Simulation summary

| crystal | space group | theory | magnetic moment [μB/atom] |
|---|---|---|---|
| Zn4Te3S | P-43m | r2SCAN | 0.0 |